Crystal  Space group  System  experiment  Theory  Remark  Result
Fe5Zn  Cmmm  -  -  PBEsol  -  density of states within about 0.2 eV of the Fermi energy 0.809 states/eV per atom; spin polarisation near the Fermi level -5.25 %; maximum local spin moment 2.280 μ_B
RaZn2P2  P-3m1  -  -  PBEsol  -  hole conductivity effective mass (directional harmonic mean) 0.202 m_0
InAl5As4P2  P3m1  at 6 GPa  -  r²SCAN  -  median of the optical transition energies 5.104 eV
GeO2  C2/m  -  GeO2 (phase not stated): formation enthalpy = -2.005 eV/atom (crystalline)  r²SCAN+rVV10  doubtful: it includes the strain energy of another functional's geometry  ΔHf -1.68 eV atom⁻¹
BaSr3O8  Pmm2  -  -  TPSS  -  median of the optical transition energies 9.325 eV
RbNa2Bi  Fm-3m  -  -  MACE-MPA-0 (machine-learned potential)  -  shear modulus (VRH average) 7.68 GPa; VRH-averaged elastic modulus E 19.37 GPa; second-order elastic constant C11 22.54 GPa; second-order elastic constant C12 8.92 GPa; second-order elastic constant C44 8.33 GPa; polycrystalline Poisson's ratio ν (Hill average) 0.260
ordered In0.5Ga0.5Cl3  C2  with the lattice vectors of InAlCl6  -  LDA  -  theoretical min. direct gap 3.532 eV
SrZn4Sb4  I4/m  -  -  HSE06  -  ΔHf -0.14 eV atom⁻¹
RbVBr3  P63/mmc  uniaxial strain ε = +1.5% along [1-100]  unstrained RbVBr3 (hexagonal, P63/mmc): ordered moment = 1.5 μB (for V, extrapolated to 0 K)  PBEsol0  -  maximum local spin moment 2.668 μ_B
Na2BiSbO4  C2  -  -  r²SCAN  -  lowest Γ-point phonon frequency excluding acoustic modes (imaginary reported as negative) 67.56 cm⁻¹; average high-frequency dielectric constant 4.439; directionally averaged long-wavelength refractive index 2.107
Au2Ag6Bi  Immm  -  -  PET-OMAD-S (machine-learned potential)  -  lowest Γ-point phonon frequency excluding acoustic modes (imaginary reported as negative) 44.96 cm⁻¹
IrNi3Ge2Si2  Pm  -  -  r²SCAN+rVV10  doubtful: it includes the strain energy of another functional's geometry  ΔHf -0.44 eV atom⁻¹
PbPr2Sc2O7  I4/mmm  -  -  MACE-MPA-0 (machine-learned potential)  -  average volume per atom 14.4 Å^3/atom
titanite-type CaGe2O5  C2/c  +3.6% shear strain between [100] and [010]  -  PBEsol  -  theoretical VBM–CBM gap 2.67 eV
BaAu3Ni2  P6/mmm  -  -  r²SCAN  -  average volume per atom 19.1 Å^3/atom
Ba2ZnO3  Immm  uniaxial strain ε = +2% along [100]  -  GW (G0W0 from HSE06)  -  theoretical min. direct gap 2.254 eV